First-principles data

a-InGaZnO$_{4}$ (low density, 5.53 g/cc), O atom (bonded to 1 In and 3 Zn at 1.90 to 2.20 Å), defect-free, quenched sample 5 / LAK on r2SCAN geometries (remark: such values missed their lab check; a learned potential made the glass) / ¹⁷O QCC (C_Q): 2.60 MHz